Calculated properties

At the HSE level, Au_Mo in 2H-MoS2 in P63/mmc, no. 194 shows a nearest-neighbor Au-S distance (charge state 0) of 2.34 Å, a displacement of Au from the lattice site in charge state 0 of 0.52 Å, a nearest-neighbor Au-S distance (charge state -1) of 2.34 Å, a displacement of Au from the lattice site in charge state -1 of 0.55 Å, a nearest-neighbor Au-S distance (charge state -2) of 2.33 Å and a displacement of Au from the lattice site in charge state -2 of 0.56 Å.